CdZn4Te5 (No. 160) by the study of doping limits (r²SCAN+rVV10, against HSE06's band edges) → p-type doping limit above the valence-band top -0.51 eV, n-type doping limit below the conduction-band bottom 0.39 eV
Ca3TeSe2 (No. 59) by the study of doping limits (r²SCAN+rVV10, against HSE06's band edges) → p-type doping limit above the valence-band top -0.66 eV, n-type doping limit below the conduction-band bottom -1.18 eV, higher doping limit -0.66 eV
Ag3Mg2TaO6 (No. 12) by the study of doping limits (r²SCAN, against HSE06's band edges) → p-type doping limit above the valence-band top 0.17 eV, n-type doping limit below the conduction-band bottom 0.75 eV
SrAl2S4 (strontium thioaluminate) (No. 66) by the study of doping limits (r²SCAN, against HSE06's band edges) → p-type doping limit above the valence-band top 0.56 eV, n-type doping limit below the conduction-band bottom 0.98 eV
AlSiTe3 (No. 162) by the study of doping limits (r²SCAN+rVV10, against HSE06's band edges) → p-type doping limit above the valence-band top 0.05 eV, n-type doping limit below the conduction-band bottom 0.02 eV
CaPdO3 (No. 62) by the study of doping limits (r²SCAN, against HSE06's band edges) → p-type doping limit above the valence-band top 0.52 eV, n-type doping limit below the conduction-band bottom -0.83 eV
Cu2SiTe3 (Cc) by the study of doping limits (r²SCAN+rVV10, against HSE06's band edges) → p-type doping limit above the valence-band top -0.72 eV, n-type doping limit below the conduction-band bottom 0.64 eV
CdZnSn2N4 (Pmn21) by the study of doping limits (r²SCAN, against HSE06's band edges) → p-type doping limit above the valence-band top 1.29 eV, n-type doping limit below the conduction-band bottom -1.54 eV
La3AlTe6 (No. 36) by the study of doping limits (r²SCAN, against HSE06's band edges) → p-type doping limit above the valence-band top 0.18 eV, n-type doping limit below the conduction-band bottom -0.03 eV
skutterudite Sn3Ir2Te3 by the study of doping limits (r²SCAN+rVV10, against HSE06's band edges) → p-type doping limit above the valence-band top -0.58 eV, n-type doping limit below the conduction-band bottom 0.22 eV
CaMgSe2 (No. 166) by the study of doping limits (r²SCAN+rVV10, against HSE06's band edges) → p-type doping limit above the valence-band top -0.34 eV, n-type doping limit below the conduction-band bottom 0.37 eV, higher doping limit 0.37 eV
Cs2SmYS4 (No. 51) by the study of doping limits (r²SCAN, against HSE06's band edges) → p-type doping limit above the valence-band top -0.01 eV, n-type doping limit below the conduction-band bottom -0.77 eV
Na4Mg5Al2SiP8 (P1) by the study of doping limits (r²SCAN, against HSE06's band edges) → p-type doping limit above the valence-band top 0.95 eV, n-type doping limit below the conduction-band bottom 0.90 eV, lower doping limit 0.90 eV
MgSnS3 (Cmc21) by the study of doping limits (r²SCAN+rVV10, against HSE06's band edges) → p-type doping limit above the valence-band top 0.81 eV
β-NaFeO2-type cadmium germanium nitride by the study of doping limits (r²SCAN, against HSE06's band edges) → p-type doping limit above the valence-band top 1.43 eV, n-type doping limit below the conduction-band bottom -1.15 eV
ZnIn2GeN4 (No. 82) by the study of doping limits (r²SCAN, against HSE06's band edges) → p-type doping limit above the valence-band top 1.24 eV, n-type doping limit below the conduction-band bottom -1.33 eV
Pr2SiO4Te (Pbcm) by the study of doping limits (r²SCAN, against HSE06's band edges) → p-type doping limit above the valence-band top -0.08 eV, n-type doping limit below the conduction-band bottom 0.43 eV
Na2Al2Si2Te2Se5S (No. 1) by the study of doping limits (r²SCAN+rVV10, against HSE06's band edges) → p-type doping limit above the valence-band top 1.12 eV, n-type doping limit below the conduction-band bottom 0.94 eV, lower doping limit 0.94 eV
Ga3Te2S (No. 8) by the study of doping limits (r²SCAN+rVV10, against HSE06's band edges) → p-type doping limit above the valence-band top -0.85 eV
NaLi3CdGe2TeSe6 (No. 9) by the study of doping limits (r²SCAN+rVV10, against HSE06's band edges) → p-type doping limit above the valence-band top 1.05 eV, n-type doping limit below the conduction-band bottom 1.21 eV, lower doping limit 1.05 eV
Zn2PdO4 (No. 91) by the study of doping limits (r²SCAN, against HSE06's band edges) → p-type doping limit above the valence-band top 1.33 eV, n-type doping limit below the conduction-band bottom 0.33 eV, lower doping limit 0.33 eV
GaAl3Te5 (No. 155) by the study of doping limits (r²SCAN+rVV10, against HSE06's band edges) → p-type doping limit above the valence-band top 0.34 eV, n-type doping limit below the conduction-band bottom 1.26 eV, lower doping limit 0.34 eV
Dy6PtCl10 (No. 2) by the study of doping limits (r²SCAN+rVV10, against HSE06's band edges) → p-type doping limit above the valence-band top -0.76 eV
Ti2Ru4SnGe (No. 123) by the study of doping limits (r²SCAN, against HSE06's band edges) → p-type doping limit above the valence-band top -1.96 eV, n-type doping limit below the conduction-band bottom 0.35 eV